DFT results

DFT (PBEsol) predicts that VPtNi2Si4 [No. 6] has a ⟨d⟩ from the V site to its 16 NNs of 2.982 angstrom.